First-principles data

formula, functional, remark, "binding strength at the deepest site, measured from the isolated atom (positive if bound) [eV]", saddle-point energy for permeation relative to the free atom [eV], relative energy of the deepest site (zero: adatom on pristine sheet) [eV], "transition-state energy of through-layer migration, adatom on the pristine layer as reference [eV]"
one Nb atom on free-standing graphene with a 21.8° tilt boundary of pentagons and heptagons, rev-vdW-DF2 on r2SCAN+rVV10 geometries, the same calculation in r2SCAN+rVV10 missed its lab check, 2.55, 1.37, -1.09, 2.84